DFT results

Ca-doped t-HfO₂ (P42/nmc) with 3.12% cation substitution, 1.56% charge-compensating and 3.12% uncompensated O vacancies per O site, zero stress, one Hf₃₁CaO₆₁ special quasirandom structure (SQS); r²SCAN+rVV10 (remark: the tetragonal cell is distorted, and is tetragonal only on average); volume per cation: 33.03 Å3
non-crystalline In-Zn oxide of metal composition In:Zn = 1:5, O atom (bonded to 1 In and 3 Zn; 3.30 Å from the defect) at an O vacancy holding one H (charge -1; as H on metal; the missing O was bonded to 2 In and 1 Zn; nearest metals In at 1.7 Å, Zn at 1.8 Å, In at 2.6 Å, Zn at 2.8 Å and In at 3.0 Å); r²SCAN (remark: not checked against measurements; a learned potential made the glass; it may ionize in a larger cell; metals trap two of the electrons, and in HSE06 such forms are almost never as stable as charge +1; without the cell's charged background, about 0.2 eV higher per unit of positive charge; with the core hole its sign may differ); ΔEB(O 1s, initial state) with respect to the pristine-film O average: -0.64 eV; O 1s BE shift (initial state only, same atom, defective minus pristine): -0.07 eV
elementary step SiCl₄(ads) → SiCl₃(ads) + Cl(ads) on CsCl-structured RuSi(110) terminated by both Ru and Si, at CO precoverage of 6.2 nm⁻², 0.97 nm² surface supercell; rev-vdW-DF2 (remark: this method missed its lab check on clean surfaces' barriers; DFT didn't follow the whole path); activation energy from the adsorbed reactant: 1.12 eV; ETS − E(gas-phase reactant): 0.68 eV
complexation equilibrium [Ge(H₂O)₄]²⁺(aq) + C₆H₅O₇³⁻(aq) ⇌ [Ge(C₆H₅O₇)]⁻(aq) + 4 H₂O, ligand, in any protonation state: citrate; ωB97M-V/SMD//B3LYP-D4 with no outer waters (remark: this method missed its lab check; the method's mean absolute error on like measurements is 9.3 log units); log₁₀ K_bind (25 °C): 42.8; ΔrG° at 25 °C: -244.5 kJ mol⁻¹
reaction Al(C₂H₅)₃* → Al(C₂H₅)₂* + C₂H₅* on Al-terminated RuAl(100) precovered with 1.9 PF₃ per nm², 1.07 nm² surface supercell; RPBE//rev-vdW-DF2 (remark: no saddle, and the path may rise further); highest energy on the proposed pathway, relative to the vapour-phase reactant: 0.24 eV
Ni at the Ru(0001)/Ti(0001) coincidence interface, areal solute density 1/1.01 nm⁻², commensurate 16:13 surface cells, θ = 13.9°, ε(Ti) = 2.2%, 2.2%; PBEsol (remark: the same calculation in r2SCAN missed its lab check; an idealized interface, with no sites tried inside the Ti; the conductor would break within itself first); solute-induced change in the work of separation per solute atom in the Rice-Wang model, solute on the Ti side after fracture (negative = embrittling): 0.03 eV
4H-carborundum (P6₃mc), O–vacancy defect pair (OC–VC), hk configuration on C sites, total magnetic moment 0 μ_B for q = +2 and 1 μ_B for q = +1; r²SCAN (remark: from an extrapolated curve; such barriers missed their lab check, and real ones can be far lower); classical thermal barrier for electron capture from the 1D configuration-coordinate model, starting charge state +2: 0.64 eV
amorphous Y2Si2O7, one H2O molecule; PBE0-D3(BJ) on r²SCAN+rVV10 geometries (remark: not checked against measurements; a learned potential made the glass; for the intact gas, which may also react with the glass); E_sol (most stable site, vs. free gas, < 0 if bound, median of 5 cells): -1.12 eV
non-crystalline In-Ga oxide of metal composition In:Ga = 1:5, O atom (bonded to 3 Ga; 1.62 Å from the defect) at an O vacancy holding two H (charge +2; as one H on metal and a hydroxyl; the missing O was bonded to 1 In and 2 Ga; nearest metals Ga at 1.8 Å, Ga at 1.9 Å, In at 2.5 Å, Ga at 3.2 Å and Ga at 3.6 Å); LAK on r²SCAN geometries (remark: such values missed their lab check; a learned potential made the glass); ¹⁷O quadrupole coupling constant (C_Q): 2.60 MHz
Ta(110) with 0.8×10¹⁴ Cl/cm² on its terrace, etch step *TaO + *Cl → TaOCl(g) (the Ta is an adatom, and takes Cl from the terrace), surface unit cell of 1.23 nm²; transition-state theory on RPBE//r²SCAN+rVV10 (remark: not checked against measurements; the products lie above the transition state); log10 of the rate constant for crossing the barrier from the initial state, in s⁻¹, at 25 °C: 7.4; log10 of the rate constant for crossing the barrier from the initial state, in s⁻¹, at 250 °C: 9.7; log10 of the rate constant for crossing the barrier from the initial state, in s⁻¹, at 600 °C: 10.9
amorphous mixed oxide of indium, gallium and zinc in the atomic proportions 3:1:2, O atom (bonded to 3 In; 2.45 Å from the defect) at an O vacancy holding one H (charge +1; as H on metal; the missing O was bonded to 3 In and 1 Ga; nearest metals Ga at 1.9 Å, In at 2.2 Å, In at 2.3 Å, In at 2.7 Å and Zn at 3.0 Å); HSE06 on r²SCAN geometries (remark: such values missed their lab check; a learned potential made the glass); ¹⁷O quadrupole coupling constant (C_Q): 5.04 MHz
InGaZnO₄ (amorphous, low density, 4.75 g/cm³), O atom (neighbours Ga at 1.81 Å (which has 4 O), Ga at 1.85 Å (4 O), Zn at 1.96 Å (4 O)), defect-free, melt-quenched sample 5, broadened by 1 eV, energy scale aligned to the experimental peak of ZnO; r²SCAN with half a core hole (remark: not checked against measurements; a learned potential made the glass); absolute height of the 1st of 2 peaks in the oxygen K-edge absorption spectrum: 1.12 Mb; O K-edge XAS peak cross-section (peak 2 of 2): 1.23 Mb
amorphous mixed oxide of indium, gallium and zinc in the atomic proportions 1:1:2, O atom (bonded to 1 In, 2 Ga and 1 Zn; to 1 In and 2 Ga without the defect; 3.40 Å from the defect) at an O vacancy holding one H (charge -1; as H on metal; the missing O was bonded to 1 In, 1 Ga and 2 Zn; nearest metals In at 1.7 Å, Zn at 2.1 Å, Zn at 2.2 Å, Ga at 2.6 Å and Ga at 3.5 Å); r²SCAN (remark: not checked against measurements; a learned potential made the glass; metals trap two of the electrons, and in HSE06 such forms are almost never as stable as charge +1; without the cell's charged background, about 0.2 eV higher per unit of positive charge; with the core hole its sign may differ); ΔEB(O 1s, initial state) with respect to the pristine-film O average: 0.97 eV; O 1s BE shift (initial state only, same atom, defective minus pristine): 0.20 eV
C in place of Si close to the boundary between the SiO₂ film and the 4H-SiC(11-20) substrate, 4H-SiC side of interface 1, 0.9 Å deep, C_3O_1 site; r²SCAN (remark: one site in one model; the same calculation in HSE06 missed its lab check); effective Hubbard correlation energy U of the defect at charge 0: 2.98 eV; effective Hubbard correlation energy U of the defect at charge -1: 0.56 eV
non-crystalline In-Ga oxide of metal composition In:Ga = 2:1, O atom (of a hydroxyl; neighbours In at 2.20 Å (which has 6 O), In at 2.20 Å (7 O), In at 2.48 Å (6 O); H at 0.989 Å; 0.99 Å from the defect) at interstitial H (charge +1; as a hydroxyl; nearest metals In at 2.5 Å, In at 2.6 Å, Ga at 2.6 Å, In at 3.0 Å and In at 3.3 Å); r²SCAN (remark: such values missed their lab check; a learned potential made the glass); ¹⁷O quadrupole coupling constant (C_Q): -5.07 MHz; asymmetry parameter η of the electric field gradient tensor: 0.53
cubic boron nitride, C–C defect pair (CB–CN), charge +1, spin 1/2, about Cs symmetry, nucleus: N with 1 C at 1.52 Å and 3 B at 1.58 to 1.60 Å, 2.43 Å from the atom with the most spin; HSE06; atomic p spin population ρp (PAW sphere): 0.024 electrons
Cl migration along the Σ9 (221)[1-10] symmetrical tilt grain boundary in fcc Ir; r²SCAN (remark: this method missed its lab check); activation energy for migration of the Cl–vacancy pair on Ir sites along [1-10]: 2.21 eV; activation energy for migration of the Cl–vacancy pair on Ir sites along [11-4]: 2.52 eV; Em(Cl_i) along [1-10], interstitial or interstitialcy: 0.53 eV; Em(Cl_i) along [11-4], interstitial or interstitialcy: 2.53 eV
hydroxylated α-cristobalite SiO₂(101) with 4.9 single silanols per nm², etch step (*O)2SiF2 + HF(g) + NH3(g) → (*O)SiF3 + *OH + NH3(g) (HF breaking the Si-O back bond, with NH3 as the proton's relay; once the site has reacted with 1 HF), surface unit cell of 1.63 nm²; RPBE//r²SCAN+rVV10 (remark: not checked against measurements; a proton is already shared or passed in the adsorbed state); coadsorption energy of the two molecules before reaction (negative = bound): -0.92 eV
Co at the coincidence interface of Mo(110) with Si-terminated 3C-SiC(111), one solute atom per 0.84 nm², matched at 6:5 surface cells, rotated by 19.5°, SiC strained by 2.3% and 0.2%; r²SCAN (remark: this method missed its lab check; an idealized interface, with no sites tried inside the SiC; includes a transfer of charge that parted faces wouldn't have); Rice-Wang embrittlement energy per solute atom, signed negative for embrittlers and positive for cohesion enhancers, solute ending up on the SiC fracture surface: 0.17 eV; ΔW_sep/A, solute on the SiC fracture surface: 0.03 J/m²
α-aluminum(III) oxide, Ir interstitial (Irᵢ), charge -2, spin 1/2, about C1 symmetry, nucleus: O with 4 Al at 1.88 to 2.02 Å, 2.51 Å from the atom with the most spin; PBEsol on HSE06 geometries (remark: a lower, rearranged state exists); ¹⁷O Fermi contact term: -127 MHz; electron–nuclear dipolar coupling constant T for ¹⁷O (A∥ = A_iso + 2T): -14.3 MHz; e²qQ/h for ¹⁷O: 1.73 MHz; ∫(ρ↑ − ρ↓) dV over the atom's Voronoi cell: 0.115 electrons
amorphous In-Ga-Zn oxide (In:Ga:Zn = 3:1:1), Zn atom (bonded to 4 O; 3.52 Å from the defect) at an O vacancy (charge 0; the missing O was bonded to 4 In; nearest metals In at 1.9 Å, In at 2.3 Å, In at 2.6 Å, In at 2.6 Å and In at 2.8 Å); r²SCAN (remark: such values missed their lab check; a learned potential made the glass; it may ionize in a larger cell; the sign means little, as η is near 1); ⁶⁷Zn C_Q: 13.8 MHz; asymmetry parameter η of the electric field gradient tensor: 0.93
2×1 reconstruction of clean Si₀.₂₅Ge₀.₇₅(001), band of the torsion of BH2 bonded to Si (one mode per cell) at the reacting site after the step BH3(g) → BH2* + H* (at the two atoms of one dimer (bare Si and bare Si)), 2.5 nm² supercell; rev-vdW-DF2 (remark: the product may have lower forms); harmonic wavenumber: 475 cm-1
zinc blende AlN with Be on 16.7% of the cation sites and Ge on 16.7% of the cation sites, stress-free, one quasi-random Al32Be8Ge8N48 cell; r²SCAN+rVV10 (remark: not checked against measurements); energy difference from the wurtzite phase, E − E_wurtzite: 8.4 meV per formula unit
an O vacancy near the interface of amorphous La2O3 on amorphous SiO2, 4.4 Å into the amorphous SiO2 from interface 1, at a site bonded to 2 Si; HISS (remark: one site in one model; shallow levels aren't counted; includes a wider rearrangement of the stack); stable charge state at the VBM of amorphous La₂O₃: 2 e; stable charge q with the Fermi energy at the amorphous La₂O₃ conduction-band edge: 0.00 e